DFT results

* amorphous Bi28Ti7Te65 oxide: r²SCAN+rVV10 (remark: a learned potential made the glass) optical relative permittivity ε_opt 4.70, ε(0) 25.0
* melt-quenched amorphous zirconium lanthanum hafnium oxide (La/(Zr+La+Hf) = 0.31, Hf/(Zr+La+Hf) = 0.15): r²SCAN+rVV10 (remark: a learned potential made the glass) optical relative permittivity ε_opt 4.42, ε(0) 23.8
* melt-quenched amorphous silicon magnesium aluminum oxide (Mg/(Si+Mg+Al) = 0.32, Al/(Si+Mg+Al) = 0.12): r²SCAN+rVV10 (remark: a learned potential made the glass) optical relative permittivity ε_opt 2.48, ε(0) 7.07
* amorphous C58Si42 at 2.608 g/cm³: r²SCAN+rVV10 (remark: a learned potential made the glass) optical relative permittivity ε_opt 8.73, ε(0) 14.4
* melt-quenched amorphous silicon boron sodium oxide (B/(Si+B+Na) = 0.25, Na/(Si+B+Na) = 0.25): r²SCAN+rVV10 (remark: a learned potential made the glass; the cells have voids) optical relative permittivity ε_opt 2.17, ε(0) 5.11
* melt-quenched amorphous titanium bismuth oxide (Ti0.91Bi0.09O1.955): r²SCAN+rVV10 (remark: a learned potential made the glass) optical relative permittivity ε_opt 5.65, ε(0) 33.2
* melt-quenched amorphous aluminum titanium magnesium oxide (Ti/(Al+Ti+Mg) = 0.19, Mg/(Al+Ti+Mg) = 0.09): r²SCAN+rVV10 (remark: a learned potential made the glass) optical relative permittivity ε_opt 3.31, ε(0) 11.9
* melt-quenched amorphous IGTO (Sn:In:Ga = 69:22:9): r²SCAN+rVV10 (remark: a learned potential made the glass) optical relative permittivity ε_opt 4.34, ε(0) 15.2
* amorphous Zn68Sn25Al7 oxide: r²SCAN+rVV10 (remark: a learned potential made the glass) optical relative permittivity ε_opt 4.11, ε(0) 13.4
* amorphous Si92P8 oxide: r²SCAN+rVV10 (remark: a learned potential made the glass) optical relative permittivity ε_opt 2.13, ε(0) 3.85
* melt-quenched amorphous IZO (In:Zn = 50:50): r²SCAN+rVV10 (remark: a learned potential made the glass) optical relative permittivity ε_opt 4.51, ε(0) 14.2
* amorphous Ga60Sn40 oxide: r²SCAN+rVV10 (remark: a learned potential made the glass) optical relative permittivity ε_opt 3.95, ε(0) 13.6
* melt-quenched amorphous Te-Sb (44 at.% Sb, balance Te): r²SCAN+rVV10 (remark: a learned potential made the glass) optical relative permittivity ε_opt 22.5, ε(0) 53.7
* melt-quenched amorphous Se-As (28 at.% As, balance Se): r²SCAN+rVV10 (remark: a learned potential made the glass) optical relative permittivity ε_opt 7.95, ε(0) 11.1
* melt-quenched amorphous Hf-Ti-O (cation ratio Hf:Ti = 76:24): r²SCAN+rVV10 (remark: a learned potential made the glass) optical relative permittivity ε_opt 4.62, ε(0) 20.9
* amorphous Al58Si22Sr20 oxide: r²SCAN+rVV10 (remark: a learned potential made the glass) optical relative permittivity ε_opt 2.59, ε(0) 8.29